{"formula": "(110) Mg2SeTe surface", "sg": "P4/mmm", "case": "slab thickness = 17.1 Å", "xc": "mBEEF", "surface energy [J/m2]": 0.15}